Calculations on a pair of neutral Ge and Ta atoms in vacuum (in the lowest electronic state located) with scalar-relativistic r²SCAN yield a HOMO eigenvalue at an interatomic distance of 1.4 Å of -3.88 eV, a HOMO eigenvalue at an interatomic distance of 1.5 Å of -4.14 eV, a HOMO eigenvalue at an interatomic distance of 1.6 Å of -4.51 eV, a HOMO eigenvalue at an interatomic distance of 1.8 Å of -4.44 eV, a HOMO eigenvalue at an interatomic distance of 2 Å of -4.49 eV and a HOMO eigenvalue at an interatomic distance of 2.2 Å of -4.82 eV.
Calculations on a freestanding HfO2 membrane with (-101) faces and 8 cation layers, derived from the monoclinic P21/c polymorph (clean surface) with r²SCAN+rVV10 (remark: not checked against measurements; the k-mesh can miss a band edge) yield an EA (bulk band edge, mean of both faces) of 2.49 eV.
With LAK on r²SCAN geometries, we obtain for an In atom (bonded to 6 O at 2.10 to 2.30 Å) in amorphous indium gallium zinc oxide with an atomic ratio of In:Ga:Zn = 5:1:6 (melt-quench model no. 3, without defects) (remark: such values missed their lab check, which had only other elements; a learned potential made the glass) a ¹¹⁵In quadrupolar coupling constant C_Q of -85 MHz.
With r²SCAN+rVV10//rev-vdW-DF2, we obtain for the step in which adsorbed NbF5 and adsorbed SiCl3 react to give adsorbed NbF4 and adsorbed SiCl3F on Si-terminated NbSi2(10-12) (remark: the same calculation in rev-vdW-DF2 missed its lab check; further bonds break past the saddle) an activation energy relative to the separately adsorbed reactants of 0.61 eV.
Calculations on orthorhombic Pca2_1 Hf0.5Zr0.5O2 with La and Y on 3.12% and 3.12% of the cation sites and compensating V_O on 1.56% of the O sites (fully relaxed, one Hf15Zr15LaYO63 SQS, lowest unconstrained polarization switching pathway found for 32 f.u.) with DFT (LDA) (remark: not checked against measurements) yield a ferroelectric switching energy barrier of 32.6 meV per formula unit.
With DFT (r2SCAN), we obtain for interstitial N at the coincidence interface of Al3Sc(111) with N-terminated WC-type TaN(0001) (Γ = 1/0.87 atoms/nm², 1:4 interface supercell, twisted by 0°, TaN lattice strained -1.6% and -1.6%) (remark: not checked against measurements; an idealized interface, with no sites tried inside the TaN; the conductor would break within itself first; the fracture surfaces are metastable) a free-surface segregation energy from an interstitial site in bulk Al3Sc (negative if bound), solute on the TaN fracture surface of 1.33 eV.
Calculations on the reaction C3H9OSi* + H* → C3H10OSi at a full inhibitor layer of (dimethylamino)trimethylsilane (bound by SiMe3(NMe2) + H* → SiC3H9* + C2H7N; 3.0 per nm²) on monoclinic ZrO2(-111), hydroxylated (4.5 bridging OH per nm²) (1.33 nm² surface unit cell) with transition-state theory on ωB97M-V//r²SCAN+rVV10 (remark: r2SCAN+rVV10 missed its lab check on layers' densities and losses; the loss may only thin the layer) yield a log10 of the net rate per site in s⁻¹ at 150 °C, ignoring competing reactions of -6.3, a log10 of the net rate per site in s⁻¹ at 250 °C, ignoring competing reactions of -1.6, a log10 of the net rate per site in s⁻¹ at 350 °C, ignoring competing reactions of 1.6 and a log10 of the net rate per site in s⁻¹ at 450 °C, ignoring competing reactions of 3.9.
Calculations on the first intermediate in the aqueous cleavage of the Si-F bond of Si(OSiH3)3-F (a cluster model of fluorinated SiO2) by water (helped by F⁻) (3 further explicit waters, etchant at 1 mol/L, associative path; at this point: adduct) with ωB97M-V/SMD//B3LYP-D4 yield a Si(central)–F(leaving) Wiberg index of 0.47, an intrinsic atomic orbital partial charge on the central silicon atom of 1.90 e and an IAO-derived partial atomic charge on the F being displaced of -0.62 e.
Calculations on the gas-phase reaction MgEt2 + H2O → MgEt(OH) + C2H6 with ωB97M-V//PBE0-D3(BJ) (remark: not checked against measurements; the reactants first form a complex; the barrier from the reactants' complex may be much higher) yield a single-step enthalpy of the transition state relative to separated reactants at 298 K of -36.0 kJ mol⁻¹, a ΔG^‡ at 298 K, 1 bar for one step, referenced to isolated reactants of 6 kJ mol⁻¹, a ΔG^‡ at 500 K, 1 bar for one step, referenced to isolated reactants of 36 kJ mol⁻¹ and a ΔG^‡ at 700 K, 1 bar for one step, referenced to isolated reactants of 66 kJ mol⁻¹.
With transition-state theory on RPBE//r²SCAN+rVV10, we obtain for the reaction (O)2AlCl* + H2O → (O)2Al(OH)* + HCl (co-reactant's ligand exchange; following O-H* + AlCl3 → O-AlCl2* + HCl and then O-H* + O-AlCl2* → (O)2AlCl* + HCl; the grafted Al is bonded to two O and one OH of the surface) on hydroxylated α-Al2O3(0001) surface (15.3 bridging OH nm⁻²) (surface cell area 1.37 nm²) (remark: r2SCAN+rVV10 missed its lab check on barriers; the products lie above the transition state; the saddle may be that of another motion) a base-10 logarithm of the rate constant (s⁻¹) at 300 °C, with the adsorbed state as the initial state of 8.9 and a base-10 logarithm of the rate constant (s⁻¹) at 400 °C, with the adsorbed state as the initial state of 9.4.
With r²SCAN-D4//ωB97X-D3(BJ), we obtain for electron-impact cracking of AsCl2Br gas to AsCl2⁺ + Br + 2e⁻ (remark: not checked against measurements) an Eth (thermochemical, 0 K) of 11.30 eV.
With PBE0-D3(BJ)//ωB97X-D3(BJ), we obtain for the gas-phase ion-pair formation e⁻ + Si(vinyl)F → Si(vinyl)⁺ + F⁻ + e⁻ (remark: not checked against measurements) an Eth (thermochemical, 0 K) of 9.69 eV.
With r²SCAN+rVV10, we obtain for a surface O atom (bonded to Si, and to Hf of the adsorbate; 0.4 Å below the adsorbate-free surface's top heavy atom) beside the adsorbed product of the step O-Hf(C5H5)(NMe2)(OH)* + H2O → O-Hf(C5H5)(OH)2* + HNMe2 (earlier: HfCp(NMe2)3 binds at O-H and loses NMe2 as HNMe2, then H2O replaces the grafted group's NMe2 with OH, releasing HNMe2) on α-cristobalite SiO2(101) with 4.9 single silanols per nm² (coverage 0.61 per nm²) (remark: the product may have lower forms) a r(O-Si) of 1.60 Å and an O(surface)-Hf(adsorbate) bond distance of 1.94 Å.
Calculations on the reaction Al(CH3)3(g) + H* → Al(CH3)2* + CH4(g) (exchange with a surface group; the molecule's C atom bonds to the surface group's H atom, and the rest of the molecule stays on the surface) at a surface Al atom on H-covered AlN(0001) surface (H-covered to 0.75 monolayer, 1.00 nm² periodic surface cell) with transition-state theory on r²SCAN+rVV10 (remark: not checked against measurements; other bonds change too) yield a log10 of the rate in s⁻¹ per unoccupied site for gas-phase reactant at 1 Torr crossing the barrier at 1100 °C of -0.9, a log10 of the rate in s⁻¹ per unoccupied site for gas-phase reactant at 1 Torr crossing the barrier at 1350 °C of -0.8 and a log10 of the rate in s⁻¹ per unoccupied site for gas-phase reactant at 1 Torr crossing the barrier at 1600 °C of -0.7.
With r²SCAN+rVV10, we obtain for the reaction N-H* + MoCl5 → N-MoCl4* + HCl at a full inhibitor layer of butylamine (bound by BuNH2 → C4H11N*; 1.7 per nm²), less one molecule per cell, on a-Si3N4 surface bearing 4.3 NH2 groups and 4.3 NH groups per nm² (1.16 nm² surface unit cell) (remark: not checked against measurements; its edge-sharing tetrahedra may be unusually reactive; one patch of a glass that a learned potential made; the separated products may be too high; the slab has a lower form) a reaction energy between isolated reactants and isolated products of -0.83 eV.
With DFT (r2SCAN), we obtain for an O atom (bonded to 2 In, 1 Ga and 1 Zn; 3.34 Å from the defect) at an O vacancy (charge 0; the missing O was bonded to 3 In and 1 Ga; nearest metals In at 1.5 Å, In at 2.1 Å, In at 2.4 Å, Ga at 2.8 Å and In at 3.7 Å) in amorphous InGaZnO4 (cooled at 270 K/ps) (remark: such values missed their lab check; a learned potential made the glass) a ¹⁷O QCC (C_Q) of 3.32 MHz and an electric field gradient asymmetry parameter of 0.84.